A neutral Sc-on-Rh antisite in ScRhNi4 [F-43m] (24-atom cell, from the pure elements) was studied in hybrid DFT (HSE06) (remark: doubtful: it includes the strain energy of another functional's geometry), where its formation enthalpy equals -1.10 eV.
Within SG4, a neutral S-on-Sb antisite (site 2 of 4) in Sb4SSe3Te2 [Cm] (30-atom cell, from the pure elements) (remark: doubtful: it includes the strain energy of another functional's geometry) is found to have a formation enthalpy of 1.55 eV.
Within DFT (r2SCAN), neutral argon in an interstitial position in tetragonal Sc2FeAl4Si2 [I4/mmm] (36-atom cell, from the pure elements) is found to have a formation enthalpy of 6.60 eV.
A neutral nickel vacancy defect (site 1 of 4) in monoclinic La3Ni8Sn [Cm] (36-atom cell, from the pure elements) was studied in DFT (LDA) (remark: doubtful: it includes the strain energy of another functional's geometry), where its formation enthalpy equals -0.49 eV.
Within DFT (r2SCAN), a neutral Al-on-Ni antisite in ScHf2NiCu2Al3 [Amm2] (36-atom cell, from the pure elements) is found to have a formation enthalpy of 1.46 eV.
A neutral zirconium vacancy defect in tetragonal Sc3ZrSn2 [P-4m2] (24-atom cell, from the pure elements) was studied in r²SCAN+SOC, where its formation enthalpy equals 1.54 eV.
A neutral yttrium vacancy defect in cubic YPo [Fm-3m] (32-atom cell, Y-rich) was studied in DFT (r2SCAN), where its formation enthalpy equals -0.60 eV.
Neutral antisite calcium on the barium sublattice in cubic BaCa3Pd [Pm-3m] (35-atom cell, from the pure elements) was studied in PET-OMat-S (machine-learned potential), where its formation enthalpy equals 0.09 eV.
Within hybrid DFT (HSE06), a neutral O interstitial in La3Au2Ag3 [P-62m] (24-atom cell, from the pure elements) (remark: doubtful: it includes the strain energy of another functional's geometry) is found to have a formation enthalpy of -4.20 eV.
Within r²SCAN+SOC, a neutral W-on-Ti antisite in TiTaW2 [P4mm] (32-atom cell, from the pure elements) (remark: doubtful: it includes the strain energy of another functional's geometry) is found to have a formation enthalpy of -0.54 eV.
A neutral nitrogen vacancy defect (site 2 of 4) in trigonal In3N2P [P3m1] (36-atom cell, from the pure elements) was studied in hybrid DFT (HSE06) (remark: doubtful: it includes the strain energy of another functional's geometry), where its formation enthalpy equals 1.06 eV.
Neutral antisite platinum on the indium sublattice in cubic ZrPtIn [F-43m] (24-atom cell, from the pure elements) was studied in DFT-PBEsol, where its formation enthalpy equals 0.60 eV.
Within DFT (r2SCAN), a neutral phosphorus vacancy defect (site 1 of 2) in triclinic BaMnP2O7 [P-1] (44-atom cell, from the pure elements) is found to have a formation enthalpy of 9.34 eV.
Within WC, neutral antisite indium on the gallium sublattice (site 1 of 5) in orthorhombic InGa7P2As6 [Cmm2] (32-atom cell, from the pure elements) (remark: doubtful: it includes the strain energy of another functional's geometry) is found to have a formation enthalpy of 0.41 eV.
Within DFT-PBEsol, a neutral iron vacancy defect (11-fold site) in monoclinic ordered Fe5Ga0.5Al2.5 [C2] (32-atom cell, from the pure elements) is found to have a formation enthalpy of 0.87 eV.
A neutral strontium vacancy defect (4-fold site) in orthorhombic Sr5Pd2Ag [Fmmm] (32-atom cell, from the pure elements) was studied in SevenNet-0 (machine-learned potential), where its formation enthalpy equals 0.27 eV.
A neutral platinum vacancy defect in rhombohedral Pt2NiGe4 [R-3m] (28-atom cell, from the pure elements) was studied in MS-PBEl (remark: doubtful: it includes the strain energy of another functional's geometry), where its formation enthalpy equals 2.04 eV.
Within MACE-MPA-0 (machine-learned potential), a neutral native gallium interstitial in hexagonal Mg14CrGa [P-6m2] (32-atom cell, from the pure elements) is found to have a formation enthalpy of 0.86 eV.
A neutral zirconium vacancy defect (site 2 of 2) in rhombohedral Zr2Ti2CrN5 [R3m] (40-atom cell, from the pure elements) was studied in r²SCAN+rVV10, where its formation enthalpy equals 2.72 eV.
Neutral helium in an interstitial position in glaserite-type Cs3NaMo2O8 (28-atom cell, from the pure elements) was studied in DFT-PBEsol, where its formation enthalpy equals 0.41 eV.
Within MACE-MPA-0 (machine-learned potential), a neutral tellurium vacancy defect (next to 3 Cd and 3 Pb) in trigonal Pb2CdSeTe2 [P3m1] (24-atom cell, from the pure elements) is found to have a formation enthalpy of 1.29 eV.
Neutral antisite hafnium on the zinc sublattice (site 2 of 2) in tetragonal Hf4CuZn3 [P4/mmm] (32-atom cell, from the pure elements) was studied in DFT-PBEsol, where its formation enthalpy equals 1.16 eV.
Within hybrid DFT (HSE06), neutral antisite gallium on the scandium sublattice in hexagonal ScRuGa [P-62m] (27-atom cell, from the pure elements) (remark: doubtful: it includes the strain energy of another functional's geometry) is found to have a formation enthalpy of 1.76 eV.
A neutral calcium vacancy defect (16-fold site) in monoclinic Ca3Pt7Al2 [C2/m] (36-atom cell, from the pure elements) was studied in OFR2 (remark: doubtful: it includes the strain energy of another functional's geometry), where its formation enthalpy equals 2.51 eV.